Q: What does AM05 give for orthorhombic BaSrPbF₆ (space group Imm2, #44) (remark: doubtful: it includes the strain energy of another functional's geometry)?
A: The heat of formation is -3.31 eV/atom.

Q: What does GGA-PBEsol give for monoclinic ZnCd₅Se₃TeS₂ (space group Pm, #6)?
A: The heat of formation is -0.54 eV/atom.

Q: What does MS0 give for triclinic Ag₄In₄TeSe₇ (space group P1, #1) (remark: doubtful: it includes the strain energy of another functional's geometry)?
A: The heat of formation is -0.36 eV/atom.

Q: What does GGA-PBEsol give for YRuO3 (space group Pnma)?
A: The heat of formation is -2.25 eV/atom.

Q: What does GGA-PBEsol give for rhombohedral Ru₆Pt (space group R3̄m, #166)?
A: The heat of formation is 0.09 eV/atom.

Task: estimate the GGA-PBEsol result for hexagonal CoAl₃ (space group P6₃/mmc, #194).
Answer: heat of formation -0.41 eV/atom
Experiment gives CoAl3 (phase not stated) a formation enthalpy of -36.4 kcal/mol (298 K).

Q: What does GGA-PBEsol give for CuAgSnS2Se (space group P21)?
A: The heat of formation is -0.27 eV/atom.

Q: What does OFR2 give for zeta-Ti₄N₃ (remark: doubtful: it includes the strain energy of another functional's geometry)?
A: The heat of formation is -1.79 eV/atom.

Q: What does HSE give for monoclinic Sr₄MgZnAs₄ (space group Cm, #8)?
A: The heat of formation is -1.15 eV/atom.

Q: What does GGA-PBEsol give for trigonal SrFe₂O₆ (space group P3̄1m, #162) (remark: not the ground state)?
A: The heat of formation is -1.64 eV/atom.

Q: What does HSE give for Ca2Au2PSb (space group P3m1) (remark: doubtful: it includes the strain energy of another functional's geometry)?
A: The heat of formation is -0.85 eV/atom.

Task: estimate the GGA-PBEsol result for orthorhombic CsKAc₂Cl₈ (space group Imma, #74).
Answer: heat of formation -2.33 eV/atom

Task: estimate the DFT-LDA result for monoclinic WHfTe₄ (space group Cm, #8) (remark: doubtful: it includes the strain energy of another functional's geometry).
Answer: heat of formation -0.32 eV/atom

Task: estimate the MACE-MPA-0 (machine-learned potential) result for monoclinic Y₅Ga₃Ge (space group Cm, #8).
Answer: heat of formation -0.67 eV/atom

Q: What does PET-MAD-S 1.6 (machine-learned potential) give for cubic Na₃LiCa₄Tl₄Sn₄ (space group P4̄3m, #215)?
A: The heat of formation is -0.44 eV/atom.

Task: estimate the PET-OMAD-S (machine-learned potential) result for tetragonal Ag₂CuInS₄ (space group I4̄, #82).
Answer: heat of formation -0.22 eV/atom